Computed values

Crystal; Symmetry; Method; Lowest zone-center optical phonon frequency (negative if imaginary) [cm⁻¹]
Zn3SeTe2; P63mc; Stillinger-Weber (force field); 32.27
CrSeI; P21/m; rVV10; 80.21